Calculated properties

thortveitite-type indium germanate, Nb_In, 1 in 6 by r2SCAN+D3(BJ) (remark: doubtful: the moment doesn't fit the electron count, so bands are partly filled on this k-mesh) => net spin magnetic moment per cell 1.081 μB, max. atomic spin moment ms 0.495 μB
Ag6Al (space group R-3) by r2SCAN+SOC => calculated energy gap 0.00 eV